| formula | case | functional | shortest nonbonded distance from adsorbate H to surface Si [Å] |
|---|---|---|---|
| SiMe4 adsorbed on α-cristobalite SiO2(101) with 4.9 F per nm² | 0.61 intact molecules per nm² | r2SCAN+rVV10 | 3.08 |